Computed values

| Formula | System | Method | Segregation energy from bulk GaN [eV] | Segregation energy from bulk AlN [eV] | Partition energy in AlN relative to GaN [eV] |
|---|---|---|---|---|---|
| substitutional In impurity (Al or Ga site) at the AlN/GaN(0001) interface | 2.85·10¹⁴ at./cm² | HSE06 | -0.14 | -0.01 | -0.13 |